We ran AM05 on Pt2 Zr1 [Immm] and found that its density of states within about 0.2 eV of the Fermi energy is 0.585 states/eV per atom and its average vF is 3.806 10⁵ m/s. We ran MS-B86bl on Al5 Cd1 Ir6 [Cmmm] and found that its density of states within about 0.4 eV of the Fermi energy is 0.156 states/eV per atom. When Al5 Ga3 Rh8 [R3] is calculated with r²SCANh (remark: doubtful: it includes the strain energy of another functional's geometry), the E_rel (reference: P1 ordering, 58% unlike pairs) is -1.097 meV atom⁻¹. When Ge1 Mo1 O4 [I41md] is calculated with GGA-PBEsol, the net magnetic moment μ is 0.3 μB/atom. When Cd1 O4 Sn3 [R-3m] is calculated with SevenNet-0 (machine-learned potential), the ΔEf is -0.9 eV atom⁻¹. When Ca1 O6 Pb2 Ti1 [P4mm] ((001) plane strained biaxially by +1.5%) is calculated with DFT-LDA, the computed E_gap is 0.6 eV. When H1 O2 Sr1 V1 [P4/mmm] is calculated with HSE, the computed E_gap is 2.2 eV. We ran r²SCAN on Ag2 Au1 Sn2 [Pmma] and found that its volume per atom is 22 Å3/atom. We ran HSE on Ag2 Co1 Si1 Te4 [I-42m] ((001) plane strained biaxially by +0.8%) and found that its net magnetic moment μ is 0.4 μB/atom. We ran r²SCAN on HfNb2Ta6C6 [Immm] and found that its ΔEf is -0.7 eV atom⁻¹. When LuCu2O4 [I41/a] is calculated with vdW-DF-cx, the density of states within about 0.4 eV of the Fermi energy is 0.487 states/eV per atom and the max. atomic spin moment ms is 0.000 Bohr magnetons. We ran HSE06+D3 on C2 Cl1 N1 O1 [P-1] (remark: doubtful) and found that its hole effective mass (harmonic mean over directions) is 5.208 mₑ. When Ba2 Pd1 Rh1 Sn4 [Amm2] (pressure: 3 GPa) is calculated with PBEsol+DMFT, the long-time d-shell moment in the paramagnet (maximum over sites) is 0.035 Bohr magnetons, the maximum instantaneous local moment of a d shell is 1.087 Bohr magnetons and the quasiparticle mass renormalisation is 1.020. When MoPt3 [Pmmn] is calculated with MEAM (force field), the volume per atom is 15 Å3/atom. When Mn4N [Pm-3m] is calculated with HSE, the density of states within about 0.2 eV of the Fermi energy is 0.516 states/eV per atom, the spin polarization near the Fermi level is -81.85 % and the max. atomic spin moment ms is 4.181 Bohr magnetons. As measured, it has an ordered moment of 3.85 μB (ε, for Mn, 77 K, corner site Mn I (0,0,0), neutron diffraction). When Au1 Cu1 Sn1 [I4/mmm] ((001) plane strained biaxially by +3%) is calculated with GGA-PBEsol (remark: doubtful), the strain energy Es is 9.490 meV atom⁻¹.